According to PBE, NbTiC<sub>2</sub> (I4<sub>1</sub>/amd, #141) (remark: doubtful: it includes the strain energy of another functional's geometry) has a ΔH<sub>f</sub> of -0.79 eV per atom.
At the WC level, SbAlP2 (P3m1) shows a ΔH<sub>f</sub> of -0.04 eV per atom.
At the PET-OMAD-S (machine-learned potential) level, GaInCdTe<sub>4</sub> (I-4, #82) shows a ΔH<sub>f</sub> of -0.33 eV per atom.
According to PET-OMAD-S (machine-learned potential), Ti2NbB6 (R-3m) has a ΔH<sub>f</sub> of -1.03 eV per atom.